crystal  case  method  remark  result
bare CoSi2(111), ending in a Si-Co-Si trilayer  Cl atom (bonded to Mo, and to Si and Co of the surface) of intact adsorbed MoOCl4, coverage 0.91 per nm²  RPBE ΔSCF on r²SCAN+rVV10 geometries  its lab check passed, but had no case like this; partly dissociated, with a bond stretched by over 18%; at best metastable, as a reacted form is lower  Cl 2p3/2 core-level binding energy relative to EF (calibrated against one experimental peak) 198.59 eV
p(2×1)-O/Mo(110) (0.5 ML, threefold hollow)  Cl atom (bonded to 3 Mo of the surface) of the adsorbed product of the step MoO2Cl2 → MoO2Cl* + Cl*, adsorbate coverage of 0.89 per nm²  r²SCAN ΔSCF on r²SCAN+rVV10 geometries  its lab check passed, but had no case like this; the product may have lower forms  Cl 2p3/2 core-level binding energy relative to EF (calibrated against one experimental peak) 198.84 eV
bare Ir(111)  Cl atom (in Cl3W; bonded to W) of the adsorbed product of the step WCl4* → WCl3* + Cl* (earlier: WCl5 dissociates at its bond to Cl), coverage 0.98 per nm²  PBEsol ΔSCF on r²SCAN+rVV10 geometries  its lab check passed, but had no case like this; the product may have lower forms; a charge-transfer final state, so the main line may lie higher  Cl 2p3/2 core-level binding energy relative to EF (calibrated against one experimental peak) 197.86 eV
(-111)-oriented monoclinic ZrO2 after surface hydroxylation (4.5 × 10¹⁴ OH/cm² in bridging sites)  Cl atom (bonded to 2 F, and to O of the surface) of intact adsorbed ClF3, adsorbate coverage of 0.75 per nm²  HSE06 ΔSCF on r²SCAN+rVV10 geometries  its lab check passed, but had no case like this; at best metastable, as a reacted form is lower; less sure, as electrons probably drifted into a level that the hole pulls down  Cl 2p3/2 BE (vs. E_vac of the adsorbate-free surface, one-point calibration to experiment) 208.85 eV
bare Co(0001)  Cl atom (bonded to 3 Co of the surface; one of 3 alike) of reacted PCl3 (split into P (on Co) and 3 × Cl (on Co)), coverage 1.19 per nm²  RPBE ΔSCF on r²SCAN+rVV10 geometries  its lab check passed, but had no case like this; other products may be lower  Cl 2p3/2 core-level binding energy relative to EF (calibrated against one experimental peak) 198.60 eV
zinc-blende ZnS(110) with 1 H2S per top Zn (⅓ dissociated into SH and H)  Cl atom (bonded to Zn of the surface; accepting 2 H bonds from S) of reacted HCl (split into Cl (on Zn) and H (on S)), adsorbate coverage of 0.82 per nm²  HSE06 ΔSCF on r²SCAN+rVV10 geometries  its lab check passed, but had no case like this; the surface is metastable, as it has a lower form; other products may be lower  Cl 2p3/2 BE (vs. E_vac of the adsorbate-free surface, one-point calibration to experiment) 202.80 eV
bare, unpassivated (10-10) AlN  Cl atom (bonded to Cl) of intact adsorbed Cl2, adsorbate coverage of 1.08 per nm²  HSE06 ΔSCF on r²SCAN+rVV10 geometries  its lab check passed, but had no case like this; at best metastable, as a reacted form is lower  Cl 2p3/2 BE (vs. E_vac of the adsorbate-free surface, one-point calibration to experiment) 202.28 eV
bare GaN(10-10)  Cl atom (bonded to Ga of the surface) of reacted SiHCl3 (split into Cl2HSi (on Ga and N) and Cl (on Ga)), coverage 1.01 per nm²  PBEsol ΔSCF on r²SCAN+rVV10 geometries  its lab check passed, but had no case like this; other products may be lower  Cl 2p3/2 BE (vs. E_vac of the adsorbate-free surface, one-point calibration to experiment) 203.57 eV
clean (101)-oriented anatase-type TiO2 surface  Cl atom (bonded to Ti of the surface) of reacted SiHCl3 (split into Cl2HSi (on O and Ti) and Cl (on Ti)), adsorbate coverage of 0.86 per nm²  r²SCAN ΔSCF on r²SCAN+rVV10 geometries  its lab check passed, but had no case like this; other products may be lower  Cl 2p3/2 BE (vs. E_vac of the adsorbate-free surface, one-point calibration to experiment) 203.21 eV
clean (111) facet of bixbyite-structured In2O3  Cl atom (bonded to Mo) of intact adsorbed MoO2Cl2, adsorbate coverage of 0.56 per nm²  r²SCAN ΔSCF on r²SCAN+rVV10 geometries  its lab check passed, but had no case like this; at best metastable, as a reacted form is lower; less sure, as electrons probably drifted into a level that the hole pulls down  Cl 2p3/2 BE (vs. E_vac of the adsorbate-free surface, one-point calibration to experiment) 204.23 eV
bare InP(110)  Cl atom (bonded to In of the surface) of the adsorbed product of the step TiCl4 → TiCl3* + Cl*, coverage 0.68 per nm²  r²SCAN ΔSCF on r²SCAN+rVV10 geometries  its lab check passed, but had no case like this; the product may have lower forms  Cl 2p3/2 BE (vs. E_vac of the adsorbate-free surface, one-point calibration to experiment) 202.54 eV
bare Cu(110)  Cl atom (in ClH2Si; bonded to Si) of the adsorbed product of the step SiH2Cl2 → SiH2Cl* + Cl*, coverage 0.93 per nm²  RPBE ΔSCF on r²SCAN+rVV10 geometries  its lab check passed, but had no case like this; the product may have lower forms  Cl 2p3/2 core-level binding energy relative to EF (calibrated against one experimental peak) 198.99 eV
uncovered (111) face of platinum  Cl atom (in Cl3Si; bonded to Si; one of 3 alike) of the adsorbed product of the step SiCl4 → SiCl3* + Cl*, adsorbate coverage of 0.94 per nm²  r²SCAN ΔSCF on r²SCAN+rVV10 geometries  its lab check passed, but had no case like this; the program warned about the relaxation's electronic state; the product may have lower forms  Cl 2p3/2 core-level binding energy relative to EF (calibrated against one experimental peak) 198.68 eV
hydroxylated w-ZnO(0001) with a bridging OH coverage of 5.6 nm⁻²  Cl atom (in Cl5Si2; bonded to Si; one of 5 alike) of reacted Si2Cl6 (split into Cl5Si2 (on O) and Cl (on Zn)), adsorbate coverage of 0.92 per nm²  PBEsol ΔSCF on r²SCAN+rVV10 geometries  its lab check passed, but had no case like this; the slab has an unscreened polarization field; the slab's own field lowers the top's lines by roughly 0.2 eV against the substrate's; other products may be lower  Cl 2p3/2 BE (vs. E_vac of the adsorbate-free surface, one-point calibration to experiment) 203.83 eV
hydroxylated hexagonal La2O3(0001), with 10.0 OH per nm²  Cl atom (bonded to Mo, and to La of the surface; accepting 2 H bonds from O) of intact adsorbed MoO2Cl2, coverage 0.83 per nm²  HSE06 ΔSCF on r²SCAN+rVV10 geometries  its lab check passed, but had no case like this; one of several forms of this termination; the surface is metastable, as it has a lower form; partly dissociated, with a bond stretched by over 18%; a bond of the surface opens; a little less sure, as it converged slowly  Cl 2p3/2 BE (vs. E_vac of the adsorbate-free surface, one-point calibration to experiment) 201.91 eV
clean monoclinic HfO2(-111) slab  Cl atom (bonded to 2 Hf of the surface) of reacted SiMeCl3 (split into CH3Cl2Si (on Hf and O) and Cl (on Hf)), adsorbate coverage of 0.76 per nm²  PBEsol ΔSCF on r²SCAN+rVV10 geometries  its lab check passed, but had no case like this; other products may be lower  Cl 2p3/2 BE (vs. E_vac of the adsorbate-free surface, one-point calibration to experiment) 203.64 eV